Calculated properties

Q: What does LDA give for HfPbO$_{3}$ in R3m (-0.75% biaxial strain parallel to (0001))?
A: The strain energy is 1.464 meV/atom and the avg. in-plane stress (+ = tension) is -2.297 GPa.

Q: What does r²SCAN+D3(BJ) give for alpha-HgS (-0.8% biaxial strain parallel to (11-20))?
A: The strain energy is 0.506 meV/atom and the avg. in-plane stress (+ = tension) is -0.427 GPa.

Q: What does rigid-ion Morse (force field) give for ZnGeO$_{3}$ in Amm2 (under uniaxial strain of +2.4% in the [010] direction, other dimensions fixed)?
A: The strain energy is 5.872 meV/atom and the stress along the uniaxial loading direction (positive for tension) is 5.513 GPa.

Task: estimate the rSCAN result for ordered Ge$_{0.75}$Si$_{0.25}$ in Pmma (+3% biaxial strain parallel to (010)).
Answer: strain energy 21.77 meV/atom and avg. in-plane stress (+ = tension) 4.835 GPa

Q: What does MACE-MPA-0+D3(BJ) (machine-learned potential) give for ScSeF in C2/m (+0.75% biaxial strain parallel to (001))?
A: The strain energy is 0.824 meV/atom and the avg. in-plane stress (+ = tension) is 0.971 GPa.

Task: estimate the LDA result for CaKRbH$_{4}$ in I4mm (strained +1.8% in shear between [001] and [100]).
Answer: strain energy 0.197 meV/atom and shearing stress (τ) 0.194 GPa

Task: estimate the TM result for cubic perovskite SrSiO$_{3}$ (-1.5% [110] uniaxial strain).
Answer: strain energy 3.162 meV/atom and stress along the uniaxial loading direction (positive for tension) -6.389 GPa

Q: What does PBEsol give for ordered AgTe$_{0.25}$S$_{1.75}$ in P1 (+1.2% biaxial strain parallel to (001))?
A: The strain energy is 1.346 meV/atom and the avg. in-plane stress (+ = tension) is 0.850 GPa.

Task: estimate the BEEF-vdW result for Sr$_{3}$BaSbBr$_{5}$ in Imm2 (-2.4% biaxial strain parallel to (010)).
Answer: strain energy 6.858 meV/atom and avg. in-plane stress (+ = tension) -1.175 GPa

Task: estimate the EAM (force field) result for AlNiFeTi in F-43m (+4.5% biaxial strain parallel to (001)).
Answer: strain energy 11.48 meV/atom and avg. in-plane stress (+ = tension) 3.145 GPa

Q: What does CHGNet 0.3.0 (machine-learned potential) give for AlIn$_{2}$P$_{3}$ in P-3m1 (-1% biaxial strain parallel to (0001))?
A: The strain energy is 0.834 meV/atom and the avg. in-plane stress (+ = tension) is -0.789 GPa.

Task: estimate the r2SCAN result for GaAuTe$_{2}$ in I-42d (+2.4% [110] uniaxial strain).
Answer: strain energy 3.165 meV/atom and stress along the uniaxial loading direction (positive for tension) 1.387 GPa

Task: estimate the SCAN result for NiAs-type AlAs (+2% [0001] uniaxial strain) (remark: doubtful).
Answer: strain energy 3.465 meV/atom

Task: estimate the PBEsol result for Y$_{2}$CN$_{2}$O$_{2}$ in P-3m1 (+1.5% biaxial strain parallel to (0001)).
Answer: strain energy 3.843 meV/atom and avg. in-plane stress (+ = tension) 3.106 GPa

Q: What does B3LYP+SOC give for In$_{2}$CdGeSbAs$_{3}$ in Cm (+1.5% [010] uniaxial strain)?
A: The strain energy is 1.327 meV/atom and the stress along the uniaxial loading direction (positive for tension) is 0.950 GPa.

Task: estimate the PET-OMAD-S (machine-learned potential) result for Al$_{5}$GaP$_{5}$As in Cm (+1% biaxial strain parallel to (001)).
Answer: strain energy 2.093 meV/atom and avg. in-plane stress (+ = tension) 1.599 GPa

Q: What does PBEsol+D3(BJ) give for chalcopyrite LiInTe2 in I-42d (+0.8% biaxial strain in the (110) plane)?
A: The strain energy is 0.456 meV/atom and the avg. in-plane stress (+ = tension) is 0.376 GPa.

Task: estimate the Tersoff (force field) result for ordered Si$_{0.5}$Ge$_{0.5}$ in P-6m2 (strained +2.4% in shear between [0001] and [11-20]).
Answer: strain energy 1.914 meV/atom and shearing stress (τ) 1.198 GPa

Task: estimate the PET-OMAD-S (machine-learned potential) result for ordered Mg$_{0.5}$Zn$_{0.5}$O in Cmmm (+1.5% biaxial strain parallel to (001)).
Answer: strain energy 2.213 meV/atom and avg. in-plane stress (+ = tension) 1.964 GPa

Task: estimate the vdW-DF result for PdTlRbF$_{3}$Br in Pm (+1% biaxial strain parallel to (001)).
Answer: strain energy 0.574 meV/atom and avg. in-plane stress (+ = tension) 0.366 GPa

Task: estimate the LDA result for K$_{3}$HCl$_{2}$ in P-3m1 (+1.5% [11-20] uniaxial strain).
Answer: strain energy 0.358 meV/atom and stress along the uniaxial loading direction (positive for tension) 0.301 GPa

Q: What does PET-MAD-S 1.6 (machine-learned potential) give for ordered GeS$_{0.5}$Te$_{0.5}$ in Cm (-0.5% biaxial strain parallel to (001)) (remark: doubtful: it relaxed to a cell whose proportions differ from the given one's by over 8%)?
A: The strain energy is 0.209 meV/atom and the avg. in-plane stress (+ = tension) is -0.257 GPa.

Q: What does non-SCC DFTB (tight binding) give for SiC in I2$_{1}$2$_{1}$2$_{1}$ (-0.5% biaxial strain parallel to (001))?
A: The strain energy is 0.686 meV/atom and the avg. in-plane stress (+ = tension) is -1.768 GPa.

Q: What does r2SCAN give for monoclinic AlNbO4 in C2/m (+3% uniaxial strain along [010], other dimensions held)?
A: The strain energy is 10.90 meV/atom and the stress along the uniaxial loading direction (positive for tension) is 9.546 GPa.

Task: estimate the PET-OMat-S (machine-learned potential) result for Sn3Pb3S2Se4 in C2 (+1% biaxial strain in the (010) plane).
Answer: strain energy 1.368 meV/atom and avg. in-plane stress (+ = tension) 0.780 GPa

Q: What does GAM give for Ga$_{2}$InN$_{3}$ in Imm2 ((100) plane strained biaxially by +2%, remaining dimensions unchanged)?
A: The strain energy is 10.43 meV/atom and the avg. in-plane stress (+ = tension) is 6.201 GPa.

Q: What does MACE-MPA-0 (machine-learned potential) give for Lu$_{2}$Ba$_{2}$O$_{5}$ in P4/mmm (-3% biaxial strain parallel to (001))?
A: The strain energy is 24.53 meV/atom and the avg. in-plane stress (+ = tension) is -7.642 GPa.

Task: estimate the LDA result for MgBiO3 in R-3 (+2% biaxial strain in the (10-10) plane).
Answer: strain energy 7.247 meV/atom and avg. in-plane stress (+ = tension) 4.270 GPa

Task: estimate the r2SCAN result for CdMgSSe in R3m (-0.75% biaxial strain in the (0001) plane).
Answer: strain energy 0.860 meV/atom and avg. in-plane stress (+ = tension) -0.719 GPa

Q: What does PBEsol+D3(BJ) give for B$_{4}$P$_{3}$Sb in P3m1 (under uniaxial strain of +1% in the [1-100] direction, other dimensions fixed)?
A: The strain energy is 1.114 meV/atom and the stress along the uniaxial loading direction (positive for tension) is 2.885 GPa.

Q: What does GFN1-xTB (tight binding) give for wurtzite InP in P63mc (+1.5% shear strain between [11-20] and [0001])?
A: The strain energy is 0.380 meV/atom and the shearing stress (τ) is 0.303 GPa.

Task: estimate the PET-MAD-S 1.6+D3(BJ) (machine-learned potential) result for AlSiP in P3m1 ((0001) plane strained biaxially by -4.5%, remaining dimensions unchanged).
Answer: strain energy 59.31 meV/atom and avg. in-plane stress (+ = tension) -11.60 GPa